DFT results

Compound, Symmetry, System, Method, Remark, Result
"bare Si(100), with buckled dimers (p(2×2)) versus amorphous Si3N4 with 4.3 NH2 and 4.3 NH per nm²", -, "initial uptake of GeH4 with no inhibitor, precursor partial pressure 10 Pa", transition-state theory on rev-vdW-DF2//r²SCAN+rVV10 (no better than guessing on published processes), "this method missed its lab check on sticking probabilities; first steps on ideal surfaces, not a film's selectivity; one patch of a glass that a learned potential made; the limits are for a further step that takes 1 s or no time; the slab has a lower form; this approach missed its lab check on selectivity; uptake on bare Si may be too low", "log10 relative uptake rate (bare Si vs. Si₃N₄, 400 °C, lower limit) 5.8; log10 relative uptake rate (bare Si vs. Si₃N₄, 500 °C, lower limit) 4.9; log10 relative uptake rate (bare Si vs. Si₃N₄, 600 °C, lower limit) 3.5; upper limit on the base-10 logarithm of the ratio of precursor uptake rates on bare silicon versus Si₃N₄ at 400 °C 12.6; upper limit on the base-10 logarithm of the ratio of precursor uptake rates on bare silicon versus Si₃N₄ at 500 °C 11.0; upper limit on the base-10 logarithm of the ratio of precursor uptake rates on bare silicon versus Si₃N₄ at 600 °C 8.9"
monoclinic GaInO₄Zn, P2/m, "Ag-on-Ga substitution (Ag_Ga), no cation disorder, net spin moment per supercell 0 μB in charge state 0 and 1 μB in charge state -1", HSE06, such values missed their lab check, "lattice relaxation energy in charge state 0, starting from the relaxed structure of charge state -1 0.89 eV; S_HR in charge state 0, from the geometry of charge state -1 18; energy of the effective phonon mode at charge 0, 1D configuration coordinate for the 0/-1 transition 44 meV; lattice relaxation energy in charge state -1, starting from the relaxed structure of charge state 0 0.98 eV; S_HR in charge state -1, from the geometry of charge state 0 21; energy of the effective phonon mode at charge -1, 1D configuration coordinate for the 0/-1 transition 41 meV"
amorphous 2:2:1 indium-gallium-zinc oxide, -, "O atom (bonded to 3 In; to 2 In and 1 Zn without the defect; 3.79 Å from the defect) at interstitial H (charge -1; as a hydroxyl; nearest metals Ga at 2.4 Å, Zn at 2.4 Å, Ga at 2.6 Å, In at 2.8 Å and Zn at 2.9 Å)", HSE06 on r²SCAN geometries, "such values missed their lab check; a learned potential made the glass; it may ionize in a larger cell; metals trap two of the electrons, and in HSE06 such forms are almost never as stable as charge +1", oxygen-17 quadrupolar coupling C_Q 5.18 MHz
gas-phase reaction Hf(CH3)2Cp2 + Si(OH)(CH3)(OSiH3)2 → Hf(OSi(CH3)(OSiH3)2)(CH3)2Cp + CpH, -, second reactant: a molecular model of a silanol beside a methyl; surface modeled: a low-k organosilicate, transition-state theory with Eckart tunneling on r²SCAN-D4//ωB97X-D3(BJ), "not checked against measurements; part of the path wasn't followed, so the barrier may be higher", log₁₀ of the rate coefficient in cm³ molecule⁻¹ s⁻¹ at 100 °C in the high-pressure limit -22.7; log₁₀ of the rate coefficient in cm³ molecule⁻¹ s⁻¹ at 200 °C in the high-pressure limit -21.6; log₁₀ of the rate coefficient in cm³ molecule⁻¹ s⁻¹ at 300 °C in the high-pressure limit -20.9; log₁₀ of the rate coefficient in cm³ molecule⁻¹ s⁻¹ at 400 °C in the high-pressure limit -20.3
rutile TiO2, P42/mnm, Pd on Ti's site, DD-RSH-CAM, -, d_NN(Pd–O) at q = -4 2.13 Å; off-centre displacement of the Pd atom at charge -4 0.01 Å
elementary step H* + Ru(CH₃CH(CH₂)CH₃)Cl₃* → CH₃CH(CH₃)CH₃* + RuCl₃* on RuAl(100) (Al termination), -, -, harmonic transition-state theory on RPBE//rev-vdW-DF2, a bond is so stretched that an adsorbate may be little more than its pieces, "lg(k_rev/s⁻¹) at 300 °C, site-normalised, unit coverages 6.7"
"gallium zinc oxide (amorphous, 1 Ga per 1 Zn)", -, "Ga atom (neighbours O at 1.77, 1.87, 1.89 and 1.93 Å; nearest metal Ga at 2.79 Å; 2.26 Å from the defect) at an O vacancy (charge +1; the missing O was bonded to 2 Ga and 1 Zn; nearest metals Zn at 1.9 Å, Ga at 2.1 Å, Ga at 2.3 Å, Ga at 3.2 Å and Zn at 3.2 Å)", LAK on r²SCAN geometries, a learned potential made the glass; it may ionize in a larger cell; this form is never the stable one in HSE06, N_s↑ − N_s↓ in the atom's PAW sphere 0.003 electrons; p-projected spin density integrated over the atomic PAW sphere -0.001 electrons; atomic d spin population ρ_d within the PAW radius 0.003 electrons
theta-Al₂Cu, -, Au-on-Al substitution (Au_Al), r2SCAN, not checked against measurements, "lowest principal value of the force dipole tensor (positive when it dilates the crystal) -2.1 eV; second-largest principal component of the elastic dipole tensor (positive if the defect expands the lattice) 1.0 eV; P_1 (elastic dipole principal values ordered P_1 ≥ P_2 ≥ P_3, positive for dilatation of the crystal) 3.6 eV"